Computed values

According to optB88-vdW//r²SCAN+rVV10, the reaction Ru(tmm)(CO)3 → Ru(CO)3* + tmm* (Ru(tmm)(CO)3 = tricarbonyl(trimethylenemethane)ruthenium) on W(110), with half a layer of O in threefold hollows (2×1) (1.13 nm² cell) (remark: r2SCAN+rVV10 missed its lab check on barriers; a structure isn't fully relaxed; the saddle covers only part of the step; the saddle may be that of another motion) has a TS energy relative to separated reactants of 0.09 eV.

At the rev-vdW-DF2//r²SCAN+rVV10 level, the reaction MoO2Cl2 → MoO2Cl* + Cl* at a full inhibitor layer of aniline (bound by aniline → C6H6N* + ½ H2; 3.9 per nm²) on Mo(110), with half a layer of O in threefold hollows (2×1) (1.82 nm² cell) (remark: not checked against measurements; the inhibitors move aside, over an unknown barrier; the top may be a constrained point on the way into the layer) shows a TS energy relative to separated reactants of 0.36 eV and a transition-state energy difference between the inhibited and uninhibited surfaces (inhibited − uninhibited, each at its best site) of 2.06 eV.

At the r²SCAN+rVV10 level, the reaction [C6H7N]* + MoCl5 → [C6H7N]·MoCl5 at a full inhibitor layer of aniline (bound by aniline → aniline*; 0.9 per nm²) on amorphous Al2O3 with a surface F density of 7.2 nm⁻² (in-plane cell area 1.11 nm²) (remark: not checked against measurements; one patch of a glass that a learned potential made; the slab has a lower form) shows a TS energy relative to separated reactants of 0.17 eV, an Ea from the adsorbed state of 1.23 eV, a reaction energy to the adsorbed products, relative to the separated reactants of -0.56 eV and a ΔEr for non-interacting reactants going to non-interacting products of 0.95 eV.

According to optB88-vdW//r²SCAN+rVV10, the reaction Si2Cl6 → SiCl3* + SiCl3* at a full inhibitor layer of aniline (bound by aniline → C6H6N* + ½ H2; 4.5 per nm²) on bare (100) face of TiN (in-plane cell area 1.78 nm²) (remark: not checked against measurements; a higher saddle may lie on the way; other bonds change too; the inhibitors move aside, over an unknown barrier) has a TS energy relative to separated reactants of 2.32 eV and a transition-state energy difference between the inhibited and uninhibited surfaces (inhibited − uninhibited, each at its best site) of 4.88 eV.

At the r²SCAN+rVV10 level, the reaction MoCl5 → MoCl4* + Cl* at a full inhibitor layer of aniline (bound by aniline → C6H6N* + ½ H2; 4.0 per nm²), less one molecule per cell, on Ru(0001)-(2×2)-O (0.25 ML, hcp sites) (in-plane cell area 1.76 nm²) (remark: not checked against measurements) shows a TS energy relative to separated reactants of -2.79 eV, an Ea from the adsorbed state of 0.91 eV, a transition-state energy difference between the inhibited and uninhibited surfaces (inhibited − uninhibited, each at its best site) of 1.42 eV and a reaction energy to the adsorbed products, relative to the separated reactants of -2.83 eV.

At the r²SCAN+rVV10 level, the reaction Hf(NO3)4 → Hf(NO3)3* + NO3* at a full inhibitor layer of (dimethylamino)trimethylsilane (bound by SiMe3(NMe2) + H* → SiC3H9* + C2H7N; 2.5 per nm²) on a-HfO2 with a surface OH coverage of 6.7 per nm² (in-plane cell area 1.19 nm²) (remark: not checked against measurements; one patch of a glass that a learned potential made; the top may be a constrained point on the way into the layer; the top of the way in, as none of the reaction's own was located) shows a TS energy relative to separated reactants of -0.19 eV and a transition-state energy difference between the inhibited and uninhibited surfaces (inhibited − uninhibited, each at its best site) of 2.09 eV.

According to HSE06-D3(BJ)//r²SCAN+rVV10, the reaction [C7H5O2]* + HfCl4 → Cl* + [C7H5O2]HfCl3 at a full inhibitor layer of benzoic acid (bound by PhCOOH + OH* → C7H5O2* + H2O; 3.4 per nm²) on a-SiO2 with a surface OH coverage of 4.1 per nm² (in-plane cell area 1.45 nm²) (remark: not checked against measurements; an unconfirmed saddle; one patch of a glass that a learned potential made; the slab has a lower form) has a TS energy relative to separated reactants of 0.22 eV and an Ea from the adsorbed state of 1.28 eV.

At the rev-vdW-DF2//r²SCAN+rVV10 level, the reaction MoCl5 → MoCl4* + Cl* at a full inhibitor layer of pyridine (bound by pyridine → C5H4N* + ½ H2; 5.2 per nm²), less one molecule per cell, on bare cubic TaN(100), distorted (1.54 nm² cell) (remark: not checked against measurements; its electronic state is in doubt; the ideal slab's distortion is peculiar to this cell; the top may be a constrained point on the way into the layer) shows a TS energy relative to separated reactants of -1.71 eV and a transition-state energy difference between the inhibited and uninhibited surfaces (inhibited − uninhibited, each at its best site) of 4.88 eV.

At the r²SCAN+rVV10 level, the reaction Ru(EtCp)2 → Ru(EtCp)* + EtCp* (Ru(EtCp)2 = bis(ethylcyclopentadienyl)ruthenium) at a full inhibitor layer of butanoic acid (bound by nPrCOOH → C4H7O2* + ½ H2; 6.1 per nm²), less one molecule per cell, on clean Cu(111) (in-plane cell area 1.48 nm²) (remark: not checked against measurements; a surface atom is drawn up, over an unknown barrier; from a constrained structure, not a true saddle; the inhibitors move aside, over an unknown barrier) shows a TS energy relative to separated reactants of 4.08 eV and an Ea from the adsorbed state of 4.71 eV.

According to r²SCAN+rVV10, the reaction N-H* + Ru(EtCp)2 → N-Ru(EtCp)* + EtCpH (Ru(EtCp)2 = bis(ethylcyclopentadienyl)ruthenium) at a full inhibitor layer of octylphosphonic acid (bound by OctPO3H2 + NH2* → PC8H18O3* + NH3; 4.3 per nm²), less one molecule per cell, on a-Si3N4 with 4.3 NH2/nm² and 4.3 NH/nm² (in-plane cell area 1.16 nm²) (remark: not checked against measurements; from a constrained structure, not a true saddle; its edge-sharing tetrahedra may be unusually reactive; one patch of a glass that a learned potential made; the reference layer relaxed to a lower form; the slab has a lower form) has a TS energy relative to separated reactants of 6.24 eV, an Ea from the adsorbed state of 6.84 eV and a transition-state energy difference between the inhibited and uninhibited surfaces (inhibited − uninhibited, each at its best site) of 4.62 eV.